Computed values

DD-PBE0 on HSE06 geometries gives the Va$_{\mathrm{N}}$-C$_{\mathrm{N}}$ complex in zinc-blende BN (charge +1, spin 1/2, about Cs symmetry, nucleus: B with 3 N at 1.57 Å and 1 C at 1.62 Å, 5.28 Å from the atom with the most spin) an isotropic ¹¹B hyperfine coupling a of 11.8 MHz, an axial ¹¹B hyperfine coupling b (A∥ = a + 2b) of 1.81 MHz, a quadrupole coupling eQVzz/h of ¹¹B of -0.84 MHz and a net spin on the atom (in its Voronoi cell) of 0.016 electrons.